First-principles data

r²SCAN gives rhombohedral SrLa2HfO6 (space group R-3, no. 148) an average electron effective mass of 0.60 mₑ.
rVV10 predicts that monoclinic C4H8CuN2O4 (space group P21/c, no. 14) (remark: doubtful) has an average electron effective mass of 4.23 mₑ.
Experiment gives unstrained CuAlS2 (I-42d) an electron mass of 0.12 m_e (single crystal, exciton reflectivity analysis). PBEsol gives chalcopyrite CuAlS2 ((001) plane strained biaxially by +1%, remaining dimensions unchanged) an average electron effective mass of 0.20 mₑ.
r2SCAN+rVV10 predicts that monoclinic C22F14 (space group P21/c, no. 14) has an average electron effective mass of 1.85 mₑ.
PBEsol gives monoclinic ordered Ga0.5Al0.5N (space group Cm, no. 8) ((100) plane strained biaxially by +1.5%, remaining dimensions unchanged) an average electron effective mass of 0.23 mₑ.
r2SCAN+D3(BJ) predicts that orthorhombic CCl2F3I (space group Cmce, no. 64) (under uniaxial strain of -2.4% in the [001] direction) (remark: doubtful) has an average electron effective mass of 4.40 mₑ.
r2SCAN+D3(BJ) predicts that monoclinic FeNb2S6 (space group Cm, no. 8) (remark: doubtful) has an average electron effective mass of 0.52 mₑ.
TASK predicts that rhombohedral NaScSn2O6 (space group R3, no. 146) has an average electron effective mass of 0.45 mₑ.
PBEsol predicts that rhombohedral ordered In0.25Ga0.25Al0.5P (space group R3m, no. 160) has an average electron effective mass of 0.35 mₑ.
rVV10 predicts that triclinic C14H14N4O6 (space group P-1, no. 2) (uniaxial ε_[010] = +2.4%, ε⊥ = 0) has an average electron effective mass of 4.78 mₑ.
rev-vdW-DF2 gives 3R-Lu2CCl2 an average electron effective mass of 0.45 mₑ.
LDA predicts that MgAgAlSe3 (space group Cm) has an average electron effective mass of 0.14 mₑ.
PBEsol predicts that Ba2ScBiTi2O9 (space group Cmmm) (remark: doubtful) has an average electron effective mass of 0.67 mₑ.
HISS predicts that triclinic Mg2V2O7 (space group P-1, no. 2) (uniaxial ε_[010] = +1%, ε⊥ = 0) (remark: doubtful) has an average electron effective mass of 4.47 mₑ.
HLE17 gives trigonal H2Ca2O3 (space group P-3m1, no. 164) (uniaxial ε_[11-20] = +1.6%, ε⊥ = 0) an average electron effective mass of 0.62 mₑ.
PBEsol gives monoclinic Sr3Ga2As4 (space group C2/c, no. 15) (-1.6% (100) biaxial strain) an average electron effective mass of 0.29 mₑ.
r2SCAN-L gives monoclinic CaMg5Se6 (space group C2/m, no. 12) (+0.8% (100) biaxial strain) an average electron effective mass of 0.37 mₑ.
r²SCAN gives tetragonal Sr4Hf3O10 (space group I4/mmm, no. 139) (+0.5% (110) biaxial strain) an average electron effective mass of 0.51 mₑ.
PBEsol gives CdZnTe2 (space group Pm) an average electron effective mass of 0.07 mₑ.
r²SCAN predicts that cubic K3SeF (space group Pm-3m, no. 221) (lattice parameters set to K3TeF values) has an average electron effective mass of 0.32 mₑ.
LDA gives C6H8B2Te4 (space group P-1) (at 0.5 GPa) an average electron effective mass of 1.45 mₑ.
PBEsol predicts that monoclinic ordered Rb0.5Li0.5HBrCl (space group C2, no. 5) (under uniaxial strain of +1.2% in the [010] direction) has an average electron effective mass of 0.41 mₑ.
r²SCAN predicts that tetragonal Na2ZnSnSe4 (space group I-42m, no. 121) (1 GPa) (remark: doubtful: two programs disagree under PBEsol) has an average electron effective mass of 0.46 mₑ.
r2SCAN+rVV10 predicts that monoclinic Ca5MgTe5S (space group Cm, no. 8) (+1.5% (100) biaxial strain) (remark: doubtful) has an average electron effective mass of 0.39 mₑ.
TASK predicts that monoclinic C22H14N2 (space group P21/c, no. 14) (2 GPa) (remark: doubtful: the result may have an error that comes from the set-up or the analysis) has an average electron effective mass of 1.48 mₑ.
PBEsol gives rhombohedral BaRa2In3Si3H3 (space group R3, no. 146) an average electron effective mass of 0.27 mₑ.
rev-vdW-DF2 predicts that trigonal ZnGa2S4 (space group P-3m1, no. 164) has an average electron effective mass of 0.21 mₑ.
AM05 gives tetragonal Na2AgBiS4 (space group P-42c, no. 112) (P-4 atomic arrangement with 67% mixed pairs) (remark: doubtful: the gap is so narrow that the bands may be inverted) an average electron effective mass of 1.42 mₑ.
PBEsol predicts that tetragonal Pb3Be2S5 (space group I4/mmm, no. 139) has an average electron effective mass of 0.18 mₑ.
HSE06 predicts that cubic Mg6SnO8 (space group Fm-3m, no. 225) ((001) plane strained biaxially by +1.5%, remaining dimensions unchanged) has an average electron effective mass of 0.34 mₑ.
PBEsol predicts that monoclinic Ta2O5 (space group C2/m, no. 12) ((010) plane strained biaxially by -2.25%, remaining dimensions unchanged) has an average electron effective mass of 0.69 mₑ.
r²SCAN gives cubic Pb2AlNbO6 (space group Fm-3m, no. 225) (remark: doubtful) an average electron effective mass of 0.67 mₑ.